SnInCsTe4 (I-4, No. 82) by r2SCAN+rVV10 → computed minimum direct band gap 1.70 eV